First-principles data

With LAK on r2SCAN geometries, we obtain for a Zn atom (neighbours O at 1.94, 2.00 and 2.00 Å; H at 1.61 Å; nearest metal Ga at 2.81 Å; 1.61 Å from the defect) at an O vacancy holding one H (charge -1; as H on metal; the missing O was bonded to 1 In, 1 Ga and 1 Zn; nearest metals In at 1.6 Å, Ga at 1.7 Å, Zn at 2.5 Å, Zn at 2.7 Å and Ga at 3.7 Å) in amorphous-phase InGaZnO₄ (remark: such values missed their lab check; a learned potential made the glass; metals trap two of the electrons, and in HSE06 such forms are almost never as stable as charge +1) a ⁶⁷Zn C_Q of 17.8 MHz and an EFG asymmetry parameter η of 0.71.